At the r2SCAN level, orthorhombic AlB₄Mg in #55 shows a ratio of absorption cross-section to particle volume for a small sphere suspended in water at wavelengths of 400 to 700 nm of 26 μm²/μm³ and a ratio of absorption cross-section to particle volume for a small sphere suspended in water at wavelengths of 700 to 1350 nm of 4.6 μm²/μm³.
According to r2SCAN, La2ScZrP4 in P2/m has a ⟨V_Bader⟩(La) of 21.4 Å³, a ⟨V_Bader⟩(Sc) of 11.2 Å³, a ⟨V_Bader⟩(Zr) of 14.3 Å³ and a ⟨V_Bader⟩(P) of 28.4 Å³.